Calculated properties

Calculations on ZrNi2Si2 on AlN(0001) with r2SCAN with HSE06 band edges (remark: this method failed its lab check) yield an electron barrier of 2.47 eV and a hole barrier of 3.14 eV.

With r2SCAN+rVV10 with HSE06 band edges, we obtain for a Re(0001) (P63/mmc) contact on AlInN2(010) (Pmc21) [wurtzite (10-10)] (remark: this method failed a lab check: a barrier's change between two metals on one substrate) an electron barrier of 0.40 eV and a hole barrier of 2.11 eV.

With HSE06, we obtain for NiSi0.5Ge0.5(010)/Si0.5Ge0.5(001), O interstitial at the interface (1.62×10¹⁴ per cm²) (remark: another sort of site lies lower; an idealized interface; the same calculation in r2SCAN failed its lab check) an electron barrier of 0.77 eV and a hole barrier of 0.15 eV.

Calculations on W(110) on monazite-structured LaPO4(010) with r2SCAN+rVV10 with HSE06 band edges yield an electron barrier of 3.19 eV.